[rev-vdW-DF2] uncovered (111) face of iridium, band of the C-C stretch of CH3 bonded to C (2 modes per cell) at the reacting site after the step ZnEt* → Zn* + Et* (earlier: ZnEt2 dissociates at its bond to Et), 1.0 nm² cell (remark: such values missed their lab check in r2SCAN+rVV10; the product may have lower forms): mean harmonic wavenumber weighted by IR intensity = 1000 1/cm
[rev-vdW-DF2] OH-covered monoclinic HfO2(-111) (2.3 terminal OH nm⁻², 2.3 bridging OH nm⁻²), band of the antisymmetric Hf-O stretch of O bonded to three Hf and Ru (the higher in wavenumber of 2 such; one mode per cell) at the reacting site after the step O-H* + RuCp2 → O-Ru(C5H5)* + CpH, 1.3 nm² cell (remark: such values missed their lab check in r2SCAN+rVV10; the product may have lower forms; less sure, as it couples to atoms that were held): band position (harmonic approximation) = 589 1/cm
[r2SCAN+rVV10] β-Si3N4(0001) (NH2: 6.0 nm⁻², NH: 6.0 nm⁻²), band of the umbrella of CH3 bonded to C (mixed with the wag of CH2 bonded to C and N; 2 modes per cell) at the reacting site before the step N-Hf(NH2)(NEtMe)2* + NH3 → N-Hf(NH2)2(NEtMe)* + HNEtMe (earlier: Hf(NEtMe)4 binds at N-H and loses NEtMe as HNEtMe, then NH3 replaces the grafted group's NEtMe with NH2, releasing HNEtMe), 1.5 nm² cell (remark: such values missed their lab check in r2SCAN+rVV10): mean harmonic wavenumber weighted by IR intensity = 1377 1/cm
[r2SCAN+rVV10] surface-hydroxylated α-Al2O3(0001) with bridge-bonded OH at an areal density of 15.3 nm⁻², band of the antisymmetric Mo-F stretch of F bonded to Mo (one mode per cell) at the reacting site after the step O-H* + O-MoF5* → (O)2MoF4* + HF (earlier: MoF6 binds at O-H and loses F as HF), 1.4 nm² cell (remark: such values missed their lab check in r2SCAN+rVV10; the product may have lower forms; less sure, as it couples to atoms that were held): band position (harmonic approximation) = 452 1/cm, ν̃_harm with H replaced by ²H = 447 1/cm
[r2SCAN+rVV10] α-cristobalite SiO2(101) with a single-silanol density of 4.9 nm⁻², loss peak (mostly the antisymmetric C-H stretch of CH3 bonded to Si) in the infrared difference spectrum (after less before, reacting groups only, field normal to the surface, 20 cm-1 line width) of the step O-SiMe3* + ZrCl4 → O-ZrCl3* + SiMe3Cl (earlier: SiMe3(NMe2) binds at O-H and loses NMe2 as HNMe2), 1.6 nm² cell (remark: such values missed their lab check in r2SCAN+rVV10; the product may have lower forms): band position (harmonic approximation) = 3097 1/cm
[rev-vdW-DF2] bare Ru(0001), band of the wag of H bonded to Ru and Si (2 modes per cell) at the reacting site after the step SiH3(NiPr2) → SiH3* + NiPr2*, 1.0 nm² cell (remark: such values missed their lab check in r2SCAN+rVV10; the product may have lower forms): mean harmonic wavenumber weighted by IR intensity = 461 1/cm
[rev-vdW-DF2] amorphous InGaZnO4 slab bearing 6.9 OH per square nanometer of surface, band of the bend of OH bonded to Ga and Hf (the higher in wavenumber of 2 such; one mode per cell) at the reacting site after the step O-HfCl3* + H2O → O-HfCl2(OH)* + HCl (earlier: HfCl4 binds at O-H and loses Cl as HCl), 1.2 nm² cell (remark: such values missed their lab check in r2SCAN+rVV10; one small patch, and a learned potential made the glass; other bonds also changed, which the equation doesn't show; the product may have lower forms): band position (harmonic approximation) = 954 1/cm
[HSE06 at r2SCAN's lattice] hexagonal gallium nitride, complex of a Si-for-Ga substitution and a Sc-for-Ga substitution (Si_Ga–Sc_Ga), charge +1, C1 symmetry, local vibrational mode: the 2nd highest of 7, mainly a stretch of N-Si: harmonic wavenumber ν̃ = 795 1/cm